Computed values

| Crystal | System | Method | Remark | Segregation energy at the most favorable site relative to the corresponding bulk NiSi site, negative if segregating [eV] |
|---|---|---|---|---|
| Ni substituting for Si at the (011) twin boundary in MnP-type NiSi | 1.51 solute atoms per nm² | r²SCAN | not checked against measurements; the solute's site lies off the boundary plane | 0.09 |